First-principles data

At the r2SCAN+rVV10 level, a surface Ti atom (bonded to 2 H and 9 Ti, and to C of the adsorbate; 0.2 Å above the adsorbate-free surface's top heavy atom; one of 2 alike) beside reacted SiMe3(NHSiMe3) (split into C6H12NSi2 (on Ti) and 7 × H (on Ti)) on bare Ti(0001) (coverage 0.84 per nm²) (remark: other products may be lower) shows a shortest Ti–H bond of 1.98 Å, a d_max(Ti–H) of 2.00 Å, a d_min(Ti–Ti) of 2.78 Å, a d_max(Ti–Ti) of 3.05 Å and a titanium–carbon bond distance to the adsorbate of 2.14 Å.